{"compound": "Hf9Mo4Ni", "space_group": "P63/mmc, hexagonal", "method": "r2SCAN", "mean Bader charge (Hf) [e]": 0.85, "mean Bader charge (Mo) [e]": -1.34, "mean Bader charge (Ni) [e]": -2.32}
{"compound": "ScHf2TiP4", "space_group": "P2/m, monoclinic", "method": "r2SCAN", "mean Bader charge (Sc) [e]": 1.64, "mean Bader charge (Hf) [e]": 1.85, "mean Bader charge (Ti) [e]": 1.53, "mean Bader charge (P) [e]": -1.72}
{"compound": "Tl2Sr2USe6", "space_group": "C2/m, monoclinic", "method": "r2SCAN+rVV10", "mean Bader charge (Tl) [e]": 0.57, "mean Bader charge (Sr) [e]": 1.50, "mean Bader charge (U) [e]": 1.99, "mean Bader charge (Se) [e]": -1.02}
{"compound": "Y5ZrRu6", "space_group": "Immm, orthorhombic", "method": "r2SCAN", "mean Bader charge (Y) [e]": 1.50, "mean Bader charge (Zr) [e]": 1.49, "mean Bader charge (Ru) [e]": -1.50}
{"compound": "CuZn2MnS4", "space_group": "I-42m, tetragonal", "method": "r2SCAN", "mean Bader charge (Cu) [e]": 0.63, "mean Bader charge (Zn) [e]": 0.95, "mean Bader charge (Mn) [e]": 1.25, "mean Bader charge (S) [e]": -0.95}
{"compound": "Tb2Ni12P7", "space_group": "P-6", "method": "r2SCAN", "mean Bader charge (Tb) [e]": 1.60, "mean Bader charge (Ni) [e]": 0.11, "mean Bader charge (P) [e]": -0.64}
{"compound": "Sr2Au6Ga3", "space_group": "R-3c, rhombohedral", "method": "r2SCAN", "mean Bader charge (Sr) [e]": 1.47, "mean Bader charge (Au) [e]": -0.72, "mean Bader charge (Ga) [e]": 0.47}
{"compound": "Ag6CuCl8", "space_group": "P-1", "method": "r2SCAN+U+rVV10", "mean Bader charge (Ag) [e]": 0.62, "mean Bader charge (Cu) [e]": 0.94, "mean Bader charge (Cl) [e]": -0.58}
{"compound": "LiCoAsO4", "space_group": "Pnma", "method": "r2SCAN+U", "mean Bader charge (Li) [e]": 0.91, "mean Bader charge (Co) [e]": 1.46, "mean Bader charge (As) [e]": 2.77, "mean Bader charge (O) [e]": -1.28}
{"compound": "Mg3Pt4Sn", "space_group": "I4/mmm, tetragonal", "method": "r2SCAN", "mean Bader charge (Mg) [e]": 1.63, "mean Bader charge (Pt) [e]": -1.40, "mean Bader charge (Sn) [e]": 0.72}
{"compound": "Rb3Pu2HfTe6", "space_group": "C2/m", "method": "r2SCAN+rVV10", "mean Bader charge (Rb) [e]": 0.77, "mean Bader charge (Pu) [e]": 1.51, "mean Bader charge (Hf) [e]": 1.88, "mean Bader charge (Te) [e]": -1.20}
{"compound": "Bi3BS6", "space_group": "Cmc21, orthorhombic", "method": "r2SCAN", "mean Bader charge (Bi) [e]": 1.42, "mean Bader charge (B) [e]": 1.58, "mean Bader charge (S) [e]": -0.97}
{"compound": "Cs2CaYbP2", "space_group": "P-4m2, tetragonal", "method": "r2SCAN+rVV10", "mean Bader charge (Cs) [e]": 0.66, "mean Bader charge (Ca) [e]": 1.38, "mean Bader charge (Yb) [e]": 1.34, "mean Bader charge (P) [e]": -2.02}
{"compound": "CaAgFeF6", "space_group": "P42nm", "method": "r2SCAN+U", "mean Bader charge (Ag) [e]": 0.81, "mean Bader charge (Ca) [e]": 1.70, "mean Bader charge (Fe) [e]": 2.15, "mean Bader charge (F) [e]": -0.78}
{"compound": "Co2Ni5Pd2", "space_group": "C2/m", "method": "r2SCAN", "mean Bader charge (Co) [e]": 0.29, "mean Bader charge (Ni) [e]": 0.04, "mean Bader charge (Pd) [e]": -0.40}
{"compound": "Y6InSe5", "space_group": "C2/m, monoclinic", "method": "r2SCAN+rVV10", "mean Bader charge (Y) [e]": 1.69, "mean Bader charge (In) [e]": -2.08, "mean Bader charge (Se) [e]": -1.61}